Calculated properties

r²SCAN run on LuSe₂ [C2/m] finished: density = 6.82 g/cm³, energy above competing phases = 62 meV/atom, cohesive energy = 4.81 eV/atom
r2SCAN+U run on Ni3V2O8 [Cmce] finished: density = 4.85 g/cm³, energy above competing phases = -24 meV/atom; vs observed: density 4.86 g/cm³ (powder, X-ray density, X-ray and neutron diffraction)
r2SCAN+rVV10 run on PdAg2 [P4/mmm] finished: density = 11.08 g/cm³, cohesive energy = 3.65 eV/atom, states at Fermi level = 0.327 per eV per atom
rev-vdW-DF2 run on Th2SBr2 [R-3m] finished: density = 7.69 g/cm³, energy above competing phases = 2 meV/atom, states at Fermi level = 0.42 per eV per atom
r²SCAN run on SnMnZnO₄ [P4₁22] finished: density = 5.96 g/cm³, energy above competing phases = 17 meV/atom, cohesive energy = 4.55 eV/atom
r2SCAN+rVV10 run on 3R-NbSe₂ finished: density = 6.16 g/cm³, energy above competing phases = -48 meV/atom, cohesive energy = 5.04 eV/atom, states at Fermi level = 0.36 per eV per atom; vs observed: NbSe2 (2H, P63/mmc): density 6.3 g/cm³
r²SCAN run on anhydrite III (CaSO₄) [P6₂22] finished: density = 2.56 g/cm³, energy above competing phases = 13 meV/atom, cohesive energy = 5.09 eV/atom; vs observed: density 2.61 g/cm³ (soluble anhydrite, 298 K); CaSO4 (Cmcm): cohesive energy 2887.8 kJ/mol (298 K, enthalpy of atomisation at 298.15 K)
r²SCAN run on Al₃Ir₄Ta [P4/mmm] finished: density = 14.87 g/cm³, energy above competing phases = 148 meV/atom, cohesive energy = 6.72 eV/atom, states at Fermi level = 0.64 per eV per atom
r²SCAN run on Bi₂In₃K₃ [Cmcm] finished: density = 4.74 g/cm³, energy above competing phases = 106 meV/atom, cohesive energy = 2.11 eV/atom, states at Fermi level = 0.15 per eV per atom
HSEsol run on CsNdNb2O7 [Pmc21] finished: density = 5.83 g/cm³, energy above competing phases = 8 meV/atom
r²SCAN run on Mg₂BaSb₂ [P3̄m1] finished: density = 4.38 g/cm³, energy above competing phases = -112 meV/atom, cohesive energy = 3.08 eV/atom; vs observed: density 4.47 g/cm³ (Al2CaSi2 type, X-ray density)
r2SCAN+rVV10 run on SnHf₃O₈ [P1] finished: density = 9.36 g/cm³, energy above competing phases = 33 meV/atom, cohesive energy = 7.21 eV/atom
r2SCAN+rVV10 run on half-Heusler BiNiSc finished: density = 8.78 g/cm³, energy above competing phases = -139 meV/atom, cohesive energy = 4.60 eV/atom
r2SCAN+U run on SrV4O10 [P-1] finished: density = 3.89 g/cm³, energy above competing phases = -8 meV/atom
r²SCAN run on beta-Cu2V2O7 [C2/c] finished: density = 3.87 g/cm³, energy above competing phases = -7 meV/atom, cohesive energy = 5.25 eV/atom; vs observed: density 3.869 g/cm³ (β (ziesite), calculated from X-ray cell)
r²SCAN run on VDyO₃ [Pnma] finished: density = 7.77 g/cm³, energy above competing phases = -50 meV/atom
r2SCAN+rVV10 run on T2-Al₂MgC₂ finished: density = 2.99 g/cm³, energy above competing phases = -40 meV/atom, cohesive energy = 5.14 eV/atom
r²SCAN run on Ti₂Tl₂O₇ [C2/m] finished: density = 6.37 g/cm³, energy above competing phases = 61 meV/atom, cohesive energy = 5.16 eV/atom
r2SCAN+rVV10 run on AlZnSbTe [R3m] finished: density = 4.94 g/cm³, energy above competing phases = 9 meV/atom, cohesive energy = 3.04 eV/atom
r²SCAN run on SnMnLi₂Se₄ [Pc] finished: density = 4.07 g/cm³, energy above competing phases = -8 meV/atom, cohesive energy = 3.44 eV/atom; vs observed: SnMnLi2Se4 (orthorhombic): density 4.126 g/cm³ (calculated from X-ray cell)
r²SCAN run on Ruddlesden–Popper V₃Sr₄O₁₀ finished: density = 5.37 g/cm³, energy above competing phases = 0 meV/atom, cohesive energy = 5.96 eV/atom
r²SCAN run on In₄PdCa [Pmma] finished: density = 7.08 g/cm³, energy above competing phases = 59 meV/atom, cohesive energy = 3.11 eV/atom, states at Fermi level = 0.35 per eV per atom
r²SCAN run on Ag₂SrSiS₄ [I222] finished: density = 4.34 g/cm³, energy above competing phases = -16 meV/atom, cohesive energy = 4.01 eV/atom; vs observed: Ag2SrSiS4 (tetragonal, I-42m): density 4.379 g/cm³ (X-ray density)
r²SCAN run on In₅Hf₂ [P4/mbm] finished: density = 9.50 g/cm³, energy above competing phases = -53 meV/atom, cohesive energy = 3.78 eV/atom, states at Fermi level = 0.46 per eV per atom
optB86b-vdW run on aurostibite (AuSb₂) finished: density = 9.54 g/cm³, energy above competing phases = -31 meV/atom, states at Fermi level = 0.45 per eV per atom; vs observed: density 9.98 g/cm³ (aurostibite, pyrite type, synthetic material)
vdW-DF-cx run on Mo₂TeS₃ [P3m1] finished: density = 6.01 g/cm³, energy above competing phases = 51 meV/atom
r²SCAN run on CaS [F-43m] finished: density = 1.93 g/cm³, energy above competing phases = 320 meV/atom, cohesive energy = 4.66 eV/atom; vs observed: CaS (oldhamite, cubic, Fm-3m): density 2.58 g/cm³; CaS (rock salt, Fm-3m): cohesive energy 219.1 kcal/mol
r²SCAN run on Cu4Te5S [Pmmn] finished: density = 6.57 g/cm³, energy above competing phases = 96 meV/atom, cohesive energy = 3.01 eV/atom, states at Fermi level = 0.56 per eV per atom
r2SCAN+U run on Mg4W2O9 [C2/c] finished: density = 6.30 g/cm³, energy above competing phases = 64 meV/atom
r²SCAN run on Hf3TiN2 [Amm2] finished: density = 11.59 g/cm³, energy above competing phases = 35 meV/atom, cohesive energy = 6.91 eV/atom, states at Fermi level = 0.42 per eV per atom
r2SCAN+rVV10 run on InSm₂Ge₂ [P4/mbm] finished: density = 7.94 g/cm³, energy above competing phases = -18 meV/atom, states at Fermi level = 0.41 per eV per atom
r²SCAN run on Al₃Au₈La₃ [Immm] finished: density = 11.60 g/cm³, energy above competing phases = 65 meV/atom, cohesive energy = 4.30 eV/atom, states at Fermi level = 0.49 per eV per atom